Calculated properties

SrV(BO3)2 (P-1), (100) surface, ending in half a plane of O over B, O, half a plane of O and SrV | r2SCAN+U | local magnetic moment of the topmost V atoms: 0.79 μ_B
SrZnPdF6 (P312), (0001) surface, ending in half a plane of ZnPd over 3 F | DFT (r2SCAN) | local magnetic moment of the topmost Pd atoms: 0.00 μ_B
Bi₆RuO₁₂(1 1̄ 0) (No. 2), Bi termination above O | DFT (r2SCAN) | local magnetic moment of the topmost Ru atoms: 1.10 μ_B
Fe3Rh4Zn (R-3m), (10-11) surface, ending in half a plane of Zn over Rh | DFT (r2SCAN) | local magnetic moment of the topmost Rh atoms: 1.04 μ_B | local magnetic moment of the topmost Fe atoms: 3.45 μ_B
BaCr₂(P₂O₇)₂(0 0 1) (No. 2), O termination above PO | r2SCAN+U | local magnetic moment of the topmost Cr atoms: 2.39 μ_B
orthorhombic CuGeO₃(0 0 1) (No. 51), O termination above Ge and 2 O | r2SCAN+rVV10 | local magnetic moment of the topmost Cu atoms: 0.68 μ_B
CaBe2Ge2-type UCo₂P₂(1 1 2), Co termination above P | DFT (r2SCAN) | local magnetic moment of the topmost U atoms: 2.14 μ_B | local magnetic moment of the topmost Co atoms: 0.36 μ_B
SrCo₂Ge₂(1 0 1) (No. 139), a half layer of Sr termination above Co | DFT (r2SCAN) | local magnetic moment of the topmost Co atoms: 1.64 μ_B
Mn₃SiO₄F₂(0 1 0) (No. 62), Mn termination above F | r2SCAN+U | local magnetic moment of the topmost Mn atoms: 3.95 μ_B
Ho₃FeB₇(1 0 0) (No. 63), Ho₃FeB₇ termination above Ho₃FeB₇ | DFT (r2SCAN) (remark: 4f moments left out) | local magnetic moment of the topmost Fe atoms: 2.15 μ_B
Cs₂MnSnTe₄(0 0 1) (No. 70), Cs termination above 2 Te | r2SCAN+rVV10 | local magnetic moment of the topmost Mn atoms: 4.37 μ_B
ZnIrF₆(011̄2) (No. 148), F termination above 2 F | DFT (r2SCAN) | local magnetic moment of the topmost Ir atoms: 0.49 μ_B
NbVF₆(0 1 1) (No. 2), F termination above 2 F | r2SCAN+U | local magnetic moment of the topmost V atoms: 2.22 μ_B | local magnetic moment of the topmost Nb atoms: 0.46 μ_B
K6CoS4 (P63mc), (11-20) surface, ending in K over KS | r2SCAN+rVV10 | local magnetic moment of the topmost Co atoms: 2.41 μ_B
CoV₂Se₄(0 0 1) (No. 12), Se termination above a half layer of Co and V | DFT (r2SCAN) | local magnetic moment of the topmost Co atoms: 2.20 μ_B | local magnetic moment of the topmost V atoms: 1.61 μ_B
CrPSe₃S(1 1 1) (No. 12), Se termination above CrS | r2SCAN+rVV10 | local magnetic moment of the topmost Cr atoms: 2.78 μ_B
Ba₂FeNi₂N₂(0 1 0) (No. 64), Ba termination above NiN | DFT (r2SCAN) | local magnetic moment of the topmost Ni atoms: 0.28 μ_B | local magnetic moment of the topmost Fe atoms: 2.46 μ_B
VF₄(3 1 1̄) (No. 14), F (out of V₂F₂) termination above 2 F, F, V₂F (out of V₂F₂) and F | r2SCAN+U+rVV10 | local magnetic moment of the topmost V atoms: 0.73 μ_B
CoNi5 (C2/m), (100) surface, ending in 2 Ni over CoNi | DFT (r2SCAN) | local magnetic moment of the topmost Ni atoms: 0.85 μ_B | local magnetic moment of the topmost Co atoms: 2.03 μ_B
Cs₂KFeF₆(1 1 1) (No. 225), a half layer of K termination above Cs | r2SCAN+U | local magnetic moment of the topmost Fe atoms: 4.05 μ_B
CuMg4O5 (C2/m), (401) surface, ending in O over CuMg4O3 | DFT (r2SCAN) | local magnetic moment of the topmost Cu atoms: 0.57 μ_B
C₁₀H₁₈Cu₂N₄O₁₀(0 1 1̄) (No. 2), H termination above H, a half layer of H and N | r2SCAN+rVV10 | local magnetic moment of the topmost Cu atoms: 0.64 μ_B
spinel CoCr₂O₄(1 1 1) (No. 227), a half layer of Cr termination above Co | r2SCAN+U | local magnetic moment of the topmost Cr atoms: 2.86 μ_B | local magnetic moment of the topmost Co atoms: 2.46 μ_B
MnFeSi2O6 (C2/c), (001) surface, ending in O over O and O | r2SCAN+U | local magnetic moment of the topmost Fe atoms: 3.33 μ_B | local magnetic moment of the topmost Mn atoms: 4.11 μ_B
Heusler Ni2MnGe (Fm-3m), (111) surface, ending in half a plane of Mn over Ni | DFT (r2SCAN) | local magnetic moment of the topmost Mn atoms: 4.01 μ_B | local magnetic moment of the topmost Ni atoms: 0.34 μ_B
NaEuAsS4 (Ama2), (110) surface, ending in S over S and S | DFT (r2SCAN) | local magnetic moment of the topmost Eu atoms: 6.79 μ_B
La3CoGaS7 (P63), (10-10) surface, ending in S over S and La | DFT (r2SCAN) | local magnetic moment of the topmost Co atoms: 2.38 μ_B
C₂₈H₂₆Mn₂N₄O₁₀(1 1 0) (No. 2), H termination above MnCH | r2SCAN+rVV10 | local magnetic moment of the topmost Mn atoms: 4.04 μ_B
Co5Ga3 (Cmmm), (110) surface, ending in half a plane of CoGa over CoGa and 2 Co | DFT (r2SCAN) | local magnetic moment of the topmost Co atoms: 1.78 μ_B
EuPdH3 (Pm-3m), (100) surface, ending in half a plane of PdH2 over EuH | DFT (r2SCAN) | local magnetic moment of the topmost Eu atoms: 6.67 μ_B
Ba2MgReO6 (Fm-3m), (111) surface, ending in half a plane of Mg over BaO3 | DFT (r2SCAN) | local magnetic moment of the topmost Re atoms: 0.37 μ_B
NiAs-type TiSe (P63/mmc), (10-10) surface, ending in Se over 2 Ti | DFT (r2SCAN) | local magnetic moment of the topmost Ti atoms: 1.02 μ_B